{"compound": "KNaGdScS4", "space_group": "P21/m, monoclinic", "method": "hybrid DFT (HSE06)", "theoretical band gap [eV]": 2.79}